Simulation summary

With r2SCAN molecular dynamics, we obtain for the recoil ejection of Ga from the surface of reconstructed β-Ga2O3(010) surface, free of adsorbates (initial kinetic energy 15.52 eV on the Ga atom 0.29 Å beneath the highest atom (Ga-O bonds to the surface: 4), velocity 25° from the outward normal at a random open azimuth, 1.37 nm² cell, 0 K, one trajectory) a greatest force pulling the Ga back of 5.66 eV/Å, a rise of the Ga at the greatest force of 0.89 Å, an angle of its flight from the normal (as the Ga comes clear) of 37 degrees, a kinetic energy of its lateral motion (as the Ga comes clear) of 1.31 eV, a kinetic energy of the slab (as the Ga comes clear) of 1.46 eV and a largest displacement in the slab (as the Ga comes clear) of 1.83 Å.